We ran LAK on r²SCAN geometries on a Zn atom (bonded to 4 O at 1.90 to 2.06 Å) in InGaZnO4 (amorphous, quench rate = 3 K/ps) (pristine structure from quench run 1) (remark: such values missed their lab check; a learned potential made the glass) and found that its quadrupole coupling C_Q of ⁶⁷Zn is -24.1 MHz. When a Zn atom (bonded to 4 O at 1.87 to 2.05 Å) in amorphous indium gallium zinc oxide with an atomic ratio of In:Ga:Zn = 4:2:3 (pristine structure from quench run 2) is calculated with HSE06 on r²SCAN geometries (remark: such values missed their lab check; a learned potential made the glass), the quadrupole coupling C_Q of ⁶⁷Zn is 22.2 MHz. We ran DFT (r2SCAN) on a Zn atom (bonded to 4 O; 2.45 Å from the defect) at interstitial H (charge -1; as H on metal; nearest metals Zn at 1.7 Å, In at 2.0 Å, Zn at 2.4 Å, Zn at 3.1 Å and Ga at 3.3 Å) in amorphous In-Ga-Zn oxide (In:Ga:Zn = 1:1:4) (remark: such values missed their lab check; a learned potential made the glass; usually not the lowest form at this charge) and found that its quadrupole coupling C_Q of ⁶⁷Zn is -28.2 MHz and its field-gradient asymmetry η is 0.55. When a Zn atom (bonded to 4 O; 3.93 Å from the defect) at an O vacancy (charge 0; the missing O was bonded to 1 In, 1 Ga and 2 Zn; nearest metals Ga at 1.7 Å, Zn at 1.7 Å, In at 1.8 Å, Zn at 2.3 Å and In at 3.4 Å) in amorphous indium gallium zinc oxide with an atomic ratio of In:Ga:Zn = 1:1:2 is calculated with DFT (r2SCAN) (remark: such values missed their lab check; a learned potential made the glass), the quadrupole coupling C_Q of ⁶⁷Zn is -14.9 MHz and the field-gradient asymmetry η is 0.73. We ran HSE06 on r²SCAN geometries on a Zn atom (with a share of the trapped electrons; neighbours O at 2.02, 2.10 and 2.18 Å; nearest metal Zn at 2.57 Å; 1.58 Å from the defect) at an O vacancy (charge 0; the missing O was bonded to 2 In and 2 Zn; nearest metals Zn at 1.6 Å, Zn at 1.9 Å, In at 2.1 Å, In at 2.5 Å and Ga at 3.4 Å) in amorphous indium gallium zinc oxide with an atomic ratio of In:Ga:Zn = 2:1:1 (remark: such values missed their lab check; a learned potential made the glass) and found that its quadrupole coupling C_Q of ⁶⁷Zn is -16.1 MHz and its field-gradient asymmetry η is 0.24.